DFT results

* monoclinic ZnGaInO4 (P2/m, monoclinic), vacant gallium site (VGa), cation-ordered structure, lowest-energy configuration for each charge state: HSE06 (remark: a doubtful state; the supercell may bias an open shell's anisotropy; not checked against measurements) biaxial strain coefficient of the formation energy, (001) plane, tensile strain positive, charge state q = 0 -147 meV/%, strain coefficient of the formation energy for uniaxial stress along [100], tension positive, charge state q = 0 -52 meV/%
* gaseous GeH3Et, name: ethylgermane: binary-encounter-Bethe (BEB) theory on Hartree-Fock orbitals with an ωB97M-V threshold (remark: not checked against measurements) Maxwellian electron-impact ionization rate coefficient at Te = 2 eV 1.9e-16 m³/s, Maxwellian electron-impact ionization rate coefficient at Te = 3 eV 1.8e-15 m³/s, Maxwellian electron-impact ionization rate coefficient at Te = 5 eV 1.3e-14 m³/s, Maxwellian electron-impact ionization rate coefficient at Te = 10 eV 7.1e-14 m³/s
* freestanding (010)-oriented HfO2 thin film 4 cation layers thick, cut from the ferroelectric orthorhombic Pca2_1 phase, c as the polar axis, unpassivated: r2SCAN+rVV10 (remark: not checked against measurements; it may have no barrier to the lower form; only metastable) fraction of the bulk polar displacement present at the slab centre, along the bulk polar direction 115 %, mid-film cation–anion polar displacement (in-plane magnitude) 0.329 Å, size of the out-of-plane polar shift between the cation and anion sublattices in the middle of the film 0.000 Å
* surface-fluorinated α-Al2O3(0001), 15.3 F nm⁻², ligand transfer F* + SiCl4 → Cl* + SiFCl3, which hands Cl to a top Al atom (originally bonded to 3 O and 3 F; already with 1 Cl in place of as many F), 1.37 nm² surface cell: r2SCAN+rVV10 (remark: a surface atom is also pulled from its site; the product has a lower form) ZPVE correction to ΔE_rxn (separated products relative to separated reactants) -0.02 eV
* phosphosilicate glass with one P to eight Si (modelled as Si32P4O74), one NH3 molecule, at one cell's bottleneck, in a ring of 11 Si, 1 P and 12 O atoms, centred 1.79 Å from the nearest atom of the undisturbed glass, closest contact N to Si 1.94 Å, at the transition state: r2SCAN+rVV10 (remark: the glass is a bond-switching model) atoms-in-molecules (AIM) net molecular charge 0.07 e, length of the molecule's longest bond 1.026 Å, displacement of the most displaced atom of the amorphous host 0.65 Å, glass strain energy 2.34 eV
* oxygen vacancy in 1:1:2 amorphous In-Ga-Zn oxide (In:Ga:Zn cation ratio), O site with 1 Ga + 2 Zn neighbours, averaged over 3 sites: HSE06 (remark: a learned potential made the glass; probably too shallow; leaves out levels buried in the valence band; some of its traps are shallow in r2SCAN, and may ionise in a larger cell) occupied Kohn–Sham defect level relative to the CBM, q = 0 -1.59 eV
* otherwise adsorbate-free In0.5Ga0.5P(110) surface, reaction H* + H* → H2(g) (recombinative desorption) at two bonded surface atoms (Ga-H and P-H), 1.36 nm² surface cell: transition-state theory on ωB97M-V//r2SCAN+rVV10 (remark: r2SCAN+rVV10 missed its lab check on barriers; a higher saddle may lie on the way; one random arrangement of the alloy) log10 of k in 1/s for the activated step at a temperature of 400 °C -0.3, log10 of k in 1/s for the activated step at a temperature of 550 °C 2.2, log10 of k in 1/s for the activated step at a temperature of 700 °C 3.9
* isolated neutral P–Nb atom pair, for the lowest-energy unrestricted determinant found: scalar-relativistic r2SCAN Nα − Nβ at R = 0.5 Å 0.00, Nα − Nβ at R = 0.6 Å 0.00, Nα − Nβ at R = 0.7 Å 0.00, Nα − Nβ at R = 0.8 Å 0.00, Nα − Nβ at R = 0.9 Å 0.00, Nα − Nβ at R = 1 Å 2
* hexagonal LiC6 (P6/mmm, hexagonal), J ⟂ [0001] within the (10-10) surface plane, single crystal, Fuchs-Sondheimer-type diffuse surfaces with p = 0: r2SCAN + a Boltzmann size-effect model (remark: not checked against measurements; its bulk resistivity comes from a calculation that missed its lab check) 295 K resistivity of a square nanowire, 5 nm × 5 nm cross-section 16.4 micro-ohm cm, 295 K resistivity of a square nanowire, 10 nm × 10 nm cross-section 9.48 micro-ohm cm, 295 K resistivity of a square nanowire, 20 nm × 20 nm cross-section 5.91 micro-ohm cm
* Ir-for-Ta substitution in amorphous Ta36Si14N50, averaged over sites: RPBE on r2SCAN geometries (remark: not checked against measurements; a learned potential made the glass; some hops end in hardly any well; some hops differ from the host atom's; only 1 site gave a value; sites were chosen for an easy hop of the host's atom) relative activation energy for vacancy hopping vs Ta (barrier difference less binding) 0.52 eV
* amorphous In-Ga oxide (In:Ga = 1:1), O atom (bonded to 1 In and 2 Ga; 2.70 Å from the defect) at an O vacancy holding two H (charge +2; as one H on metal and a hydroxyl; the missing O was bonded to 2 In and 1 Ga; nearest metals Ga at 1.9 Å, In at 2.3 Å, In at 2.3 Å, Ga at 3.6 Å and In at 3.7 Å): r²SCAN (remark: such values missed their lab check; a learned potential made the glass) ¹⁷O QCC (C_Q) 5.89 MHz, electric field gradient asymmetry parameter 0.41
* a single Ru adatom on bare TaC(100): transition-state theory on RPBE with r2SCAN+rVV10's prefactor (remark: the same calculation in r2SCAN+rVV10 missed its lab check on barriers) single-path hopping rate in the most favorable direction at 25 °C 2.9e+07 s⁻¹, single-path hopping rate in the most favorable direction at 100 °C 2e+08 s⁻¹, single-path hopping rate in the most favorable direction at 250 °C 1.9e+09 s⁻¹, single-path hopping rate in the most favorable direction at 400 °C 6.3e+09 s⁻¹
* Sn-substituted perovskite SrTiO3 (5 Sn on Ti sites per 8 formula units), SG P1, 1 SQS cell, unstressed, pc axes a ≤ b ≤ c: r2SCAN+rVV10 (remark: not checked against measurements; its symmetry isn't settled; omits the quantum motion that keeps real SrTiO3 non-polar; includes local shifts around the defects) mean Ti polar displacement ⟨ua⟩ 0.057 Å, average polar displacement of Ti along b 0.056 Å, polar displacement parallel to c averaged over titanium sites 0.002 Å
* half-reaction [AuCl(OH)(H2O)2]⁺(aq) + 2 e⁻ → [AuCl(OH)]⁻(aq) + 2 H2O: r2SCAN-D4/SMD//B3LYP-D4 with no outer waters and a literature proton hydration energy (remark: the same calculation in ωB97M-V/SMD missed its lab check; the method's mean absolute error on like measurements is 0.26 V) standard reduction potential vs. SHE 1.18 V
* the aqueous equilibrium [Au(H2O)2]⁺ + C2H8N2 ⇌ [Au(C2H9N2)(OH)]⁺ + H2O, ligand, in any protonation state: ethylenediamine: DLPNO-CCSD(T)/CBS//B3LYP-D4 plus ωB97M-V/SMD solvation with no outer waters (remark: the same calculation in ωB97M-V/SMD missed its lab check; the method's mean absolute error on like measurements is 9.5 log units) log K for binding at 25 °C 19.7
* Mn on the Si site at the Σ11 (113)[1-10] symmetric tilt grain boundary of fluorite-structured CoSi2, with 1.07 solute atoms per square nanometre: LDA + Landauer transport (remark: the same calculation in r2SCAN missed its lab check on pure metals' clean boundaries; what a magnetic solute adds depends strongly on the functional; may not be converged) change in specific resistance relative to the clean grain boundary -0.29 fΩ m², areal resistance 1.57 fΩ m², average probability of electron reflection 56.0 %, Landauer conductance per unit cross-sectional area 0.3577 ×10¹⁵ S/m²
* a-SiO2 functionalized with OH at 4.1 groups/nm², C atom (in a molecule with no bond to the surface; bonded to H and 2 C; one of 5 alike) of intact adsorbed aniline, areal coverage of 0.69 per square nanometer: r2SCAN ΔSCF on r2SCAN+rVV10 geometries (remark: its lab check passed, but had no case like this; one small patch, and a learned potential made the glass; the surface is metastable, as it has a lower form) C 1s core-level binding energy (CLBE, from the surface's pre-adsorption vacuum level, aligned to one measured peak) 289.98 eV
* elementary step *SiI3N(C(CH3)(NCH(CH3)2))(CH(CH3)2) → *SiI3 + *iPr-amd on the Si termination of NiSi2(111), iPr-amd: N,N'-diisopropylacetamidinate: optB88-vdW//rev-vdW-DF2 (remark: not checked against measurements; a lower, chelated state may have been missed) energy change of the surface reaction, each species adsorbed on its own -1.73 eV
* zincblende GaAs (F-43m, cubic), oxygen-vacancy pair (OAs–VGa), charge -1, spin 1/2, about Cs symmetry, nucleus: O with 3 Ga at 2.00 Å, part of the defect, 4.35 Å from the atom with the most spin: HSE06 isotropic hyperfine interaction with the oxygen-17 nucleus 0.02 MHz, axial component of the ¹⁷O hyperfine tensor, (A∥ − A_iso)/2 -0.25 MHz, ¹⁷O quadrupole coupling constant 7.65 MHz, asymmetry parameter η 0.04, Voronoi atomic spin population ρ 0.002 electrons, PAW-sphere p spin population of the atom 0.001 electrons
* bare Cu(111) substrate, ordered monolayer of the thiol C10H5F17S (R-SH → RS* + ½ H2, R = 1H,1H,2H,2H-perfluorodecyl), areal density 3.04 nm⁻², 1-molecule supercell: r2SCAN+rVV10 on rev-vdW-DF2 geometries (remark: this kind of calculation missed its lab check; without the metal adatoms that real thiolates bind; such changes were mostly too negative) coating-induced work function change 0.05 eV
* Cu2O(100) with bridging OH at an areal density of 5.6/nm², standing in for copper's native oxide, reaction O-H* + HfCp2Cl2 → O-Hf(C5H5)2Cl* + HCl (HfCp2Cl2 = dichlorobis(cyclopentadienyl)hafnium), 1.43 nm² supercell, gas pressure 10 Pa: transition-state theory on optB88-vdW//r2SCAN+rVV10 (remark: not checked against measurements) kB T² d ln k_des/dT for the gaseous product at 250 °C 0.27 eV, base-10 logarithm of the product desorption rate constant in s⁻¹ at 250 °C 12.8
* gaseous Ir(Me-amd)⁻, doublet, rearranged, anion of: (N,N'-dimethylacetamidinato)iridium: ωB97M-V//ωB97X-D3(BJ) quartet-state electronic energy with respect to the doublet state 0.15 eV
* amorphous In-Ga-Zn oxide (In:Ga:Zn = 3:1:1), In atom (bonded to 4 O; to 5 O without the defect; 2.62 Å from the defect) at an O vacancy holding two H (charge +2; as one H on metal and a hydroxyl; the missing O was bonded to 3 In and 1 Ga; nearest metals Ga at 1.7 Å, In at 2.3 Å, In at 2.6 Å, In at 2.9 Å and In at 3.3 Å): r²SCAN (remark: not checked against measurements; a learned potential made the glass; without the cell's charged background, about 0.2 eV higher per unit of positive charge; with the core hole its sign may differ) initial-state contribution to the In 1s binding energy shift from the average over In atoms in the defect-free film 0.88 eV, ΔEB(In 1s, initial state) with respect to the same site in the defect-free cell 0.38 eV
* CHCHC* → CHC* + CH* step on ruthenium/silicon-terminated CsCl-type RuSi(110): optB88-vdW//rev-vdW-DF2 (remark: not checked against measurements) energy change of the surface reaction, each species adsorbed on its own 1.07 eV
* loss of one H atom from adsorbed CH4 to the Ru(0001) surface, leaving CH3* and H*, at an iodine precoverage of 5.9 atoms per nm², surface cell area 1.02 nm²: harmonic transition-state theory on optB88-vdW//rev-vdW-DF2 (remark: the same calculation in rev-vdW-DF2 missed its lab check on clean surfaces' barriers) log10 kf(200 °C) in s⁻¹ 2.2, log10 kf(300 °C) in s⁻¹ 3.6, log10 kf(400 °C) in s⁻¹ 4.6, common logarithm of the rate constant of the back reaction in s⁻¹ per site, at 300 °C and unit coverages 9.0, decadic logarithm of the reactive sticking coefficient at 300 °C in the absence of blocking by the layer -6.4
* CH3CCHC(CH3)O_ads → CH3CCHCCH3_ads + O_ads on aluminum-terminated RuAl(100): RPBE//rev-vdW-DF2 activation barrier relative to the adsorbed reactant 0.61 eV
* aqueous Si-O bond rupture in the Si(NH2)(OH)2-OSiH3 cluster model of Si oxynitride with OH⁻ as the etching species, associative pathway, 3 additional explicit waters, etchant concentration 1 mol/L: PBE0-D3(BJ)/SMD//B3LYP-D4 (remark: this method missed its lab check; the change with temperature is unreliable) log10 of the Eyring rate constant per bond (s⁻¹) at 80 °C and 1 M etchant 5.1
* one added water molecule (whole or as two hydroxyls) in amorphous Ga-Zn oxide (Ga:Zn = 1:5), at a site beside a void where it rests at charge 0 as two hydroxyls, with O bonded to Zn at 2.02 Å, Zn at 2.03 Å, Zn at 2.22 Å, and O bonded to Zn at 1.99 Å, Zn at 2.03 Å, Zn at 2.08 Å, Fermi level at the conduction band minimum, against water vapour: HSE06 (relaxed in HSE06) (remark: a learned potential made the glass; not checked against measurements, and a related check on crystals missed; without dispersion; one site in one model; includes a lasting rearrangement of the glass) formation energy in charge state 0 -1.37 eV
* Ir(111) with a quarter monolayer of O adsorbed at fcc hollows in a (2×2) pattern, surface Ir atom (bonded to 9 Ir, and to C of the adsorbate; 1.0 Å below the adsorbate-free surface's top heavy atom) beside intact adsorbed Mo(CO)6, areal coverage of 0.98 per square nanometer: r2SCAN on r2SCAN+rVV10 geometries (remark: partly dissociated, with a bond stretched by over 18%; at best metastable, as a reacted form is lower; a bond of the surface opens) Bader effective charge of iridium in the ground state 0.12 e, q_Bader(Ir) with the core hole (hole charge included) -0.06 e
* clean cobalt (0001) surface, tetrakis(dimethylamido)hafnium adsorbed on a full inhibitor layer of aniline (bound by aniline → C6H6N* + ½ H2; 2.0 per nm²), less one molecule per cell,, 1.47 nm² supercell: rev-vdW-DF2//r2SCAN+rVV10 (remark: not checked against measurements; it binds more strongly between the inhibitors) energy of molecular adsorption, with negative values meaning bound -1.05 eV
* freestanding (111)-oriented ZrO2 thin film 8 cation layers thick, cut from the ferroelectric orthorhombic Pca2_1 phase, c as the polar axis, unpassivated: one-shot HSE06 on r2SCAN+rVV10 orbitals and geometries (remark: not checked against measurements; the k-mesh can miss a band edge) IP of the P+ surface 5.36 eV, IP on the negative side of the polarization 7.91 eV, EA (positive polar face) 2.38 eV, EA (negative polar face) 4.93 eV, computed energy band gap (counting any surface states) 2.98 eV
* SiCl3OH* → SiCl3* + OH* on Si-terminated Mo3Si(110): r2SCAN+rVV10//rev-vdW-DF2 (remark: the same calculation in rev-vdW-DF2 missed its lab check; the barrier may be too low, as DFT didn't follow the whole path; DFT didn't follow the whole path) activation barrier relative to the adsorbed reactant 0.45 eV, transition-state energy relative to the gas-phase reactant -0.20 eV